At the RPBE//rev-vdW-DF2 level, CH3CH2OH* → CH3CH2O* + H* on Ru(0001) (remark: not checked against measurements) shows a reaction energy (each species adsorbed separately) of -0.54 eV. At the r2SCAN+rVV10 level, the reaction [C5H14NSi]* + HfCp2Me2 → Me* + [C5H14NSi]Hf(C5H5)2Me* (HfCp2Me2 = bis(cyclopentadienyl)dimethylhafnium) at a full inhibitor layer of (dimethylamino)trimethylsilane (bound by SiMe3(NMe2) → SiC5H14N* + ½ H2; 2.0 per nm²) on bare W(110) (1.48 nm² cell) (remark: not checked against measurements; other bonds change too) shows a reaction energy (from the separated reactants to the adsorbed products) of -0.03 eV.